Formula  Case  Functional  Remark  a_iso(¹¹⁵In) [MHz]  ¹¹⁵In A-tensor principal value (smallest by absolute value) [MHz]  Principal ¹¹⁵In hyperfine coupling constant of intermediate magnitude [MHz]  ¹¹⁵In hyperfine coupling tensor principal component (largest in magnitude) [MHz]
low-density a-InGaZnO₄ (ρ = 4.75 g/cm³)  In atom (neighbours O at 2.05, 2.13, 2.13, 2.15 and 2.20 Å; nearest metal Zn at 2.92 Å; 4.19 Å from the defect) at an O vacancy (charge +1; the missing O was bonded to 2 In, 1 Ga and 1 Zn; nearest metals Ga at 2.1 Å, In at 2.1 Å, Zn at 2.6 Å, In at 2.6 Å and Zn at 3.5 Å)  r2SCAN meta-GGA  not checked against measurements; a learned potential made the glass; this method's Ga and In couplings were 30 to 70% too small in two measured radicals; the isotropic part lacks core polarization; this form is never the stable one in HSE06  98.3  97.4  97.8  99.5